Crystal, Space group, Method, Result, measured
Au2PuSi2, No. 139, DFT-r2SCAN, CIELAB lightness L* 75; color coordinate a* -1; CIELAB b* 1; CIELAB chroma C* 1, -
AgBiF5Rb, No. 15, DFT-r2SCAN, E_form -2.3 eV per atom, -
YSc2AgN, P4/mmm, DFT-r2SCAN, average Bader volume per Y atom 15.9 Å3; average Bader volume per Sc atom 12.7 Å3; average Bader volume per Ag atom 37.7 Å3; average Bader volume per N atom 15.1 Å3, -
MgNb2O6 (magnesium metaniobate), No. 12, DFT-r2SCAN, G-modulus 50.3 GPa; Young's modulus of elasticity 132 GPa; Poisson coefficient 0.31; ρ 4.56 g cm⁻³; modulus of hydrostatic compression 113 GPa; universal anisotropic index 1.1, "MgNb2O6 (columbite, Pbcn): density 5.04 g/cm³"